Calculated properties

| Formula | Space group | Functional | Result |
|---|---|---|---|
| C₁₅H₁₇ClN₂ | P1̄ | r2SCAN+rVV10 | calculated smallest direct gap 3.59 eV |
| MnSrRb₂I₆ | R3̄ | HSE06 | calculated smallest direct gap 4.39 eV; calculated band gap with SOC 4.17 eV |
| Al₄InSb₅ | Imm2 | HSE06 | calculated smallest direct gap 1.68 eV; calculated band gap with SOC 1.41 eV; calculated direct band gap with SOC 1.61 eV |
| PdRuF5 | P-1 | HSE06 | calculated smallest direct gap 0.56 eV |
| C10H12N2NiO6S2 | P-1 | HSE06 | calculated smallest direct gap 3.84 eV |
| HgF | I4/mmm | HSE06 | calculated smallest direct gap 3.64 eV; calculated band gap with SOC 2.00 eV; calculated direct band gap with SOC 3.69 eV |
| MnLaSrN₄ | P2₁/m | HSE06 | calculated smallest direct gap 2.15 eV; calculated band gap with SOC 2.11 eV |
| LiNaCsAs | P2₁/m | r2SCAN+rVV10 | calculated smallest direct gap 0.86 eV |